Ru3Ir (P63/mmc) / r2SCAN / volumetric mass density 15.06 g/cc / decomposition energy ΔEd (compound minus competing phases) -10 meV/atom / cohesive energy of the solid 6.56 eV atom⁻¹ / DOS(EF) 0.74 per eV per atom
Hf2Sb2N (P-3m1) / r2SCAN / volumetric mass density 9.90 g/cc / decomposition energy ΔEd (compound minus competing phases) 159 meV/atom / cohesive energy of the solid 5.41 eV atom⁻¹ / DOS(EF) 0.42 per eV per atom
PbWTe3 (P-1) / r²SCAN+rVV10 / volumetric mass density 8.62 g/cc / decomposition energy ΔEd (compound minus competing phases) 30 meV/atom / cohesive energy of the solid 4.04 eV atom⁻¹ / DOS(EF) 0.11 per eV per atom
Ni27MnO28 (C2/m) / r²SCANh / volumetric mass density 6.83 g/cc / decomposition energy ΔEd (compound minus competing phases) 1 meV/atom
Ni6Mo2Sb2O17 (R32) / r²SCAN+U+rVV10 / volumetric mass density 5.56 g/cc / decomposition energy ΔEd (compound minus competing phases) 86 meV/atom
Sc6GeTe5 (C2/m) / r2SCAN / volumetric mass density 5.45 g/cc / decomposition energy ΔEd (compound minus competing phases) 14 meV/atom / cohesive energy of the solid 4.57 eV atom⁻¹ / DOS(EF) 0.64 per eV per atom
LuAg3O6 (P3121) / r2SCAN / volumetric mass density 7.48 g/cc / decomposition energy ΔEd (compound minus competing phases) 56 meV/atom / cohesive energy of the solid 4.01 eV atom⁻¹
Ca2SnO4 (Pbam) / r2SCAN / volumetric mass density 4.79 g/cc / decomposition energy ΔEd (compound minus competing phases) -26 meV/atom / cohesive energy of the solid 5.42 eV atom⁻¹
Ba2CaMoO6 (I4/m) / r2SCAN / volumetric mass density 5.70 g/cc / decomposition energy ΔEd (compound minus competing phases) -48 meV/atom / cohesive energy of the solid 5.83 eV atom⁻¹
MoIr2 (P21/m) / r2SCAN / volumetric mass density 18.35 g/cc / decomposition energy ΔEd (compound minus competing phases) -14 meV/atom / cohesive energy of the solid 6.99 eV atom⁻¹ / DOS(EF) 0.45 per eV per atom
HgZn6BeTe8 (P-42m) / r²SCAN+rVV10 / volumetric mass density 6.00 g/cc / decomposition energy ΔEd (compound minus competing phases) 8 meV/atom / cohesive energy of the solid 2.64 eV atom⁻¹
MnRhPdGa (P21/m) / r2SCAN / volumetric mass density 9.83 g/cc / decomposition energy ΔEd (compound minus competing phases) 6 meV/atom / cohesive energy of the solid 4.55 eV atom⁻¹ / DOS(EF) 0.18 per eV per atom
ordered InSb0.5As0.5 (I-42d) / r²SCAN+rVV10 / volumetric mass density 5.66 g/cc / decomposition energy ΔEd (compound minus competing phases) 9 meV/atom / cohesive energy of the solid 3.06 eV atom⁻¹
LaPtN (I4/mmm) / r²SCAN+rVV10 / volumetric mass density 10.53 g/cc / decomposition energy ΔEd (compound minus competing phases) 112 meV/atom / cohesive energy of the solid 6.21 eV atom⁻¹ / DOS(EF) 0.06 per eV per atom
InSeF (C2/m) / r²SCAN+rVV10 / volumetric mass density 5.58 g/cc / decomposition energy ΔEd (compound minus competing phases) 38 meV/atom / cohesive energy of the solid 3.68 eV atom⁻¹
Os2Be2SiPH (P1) / r2SCAN / volumetric mass density 10.63 g/cc / cohesive energy of the solid 4.99 eV atom⁻¹ / DOS(EF) 0.029 per eV per atom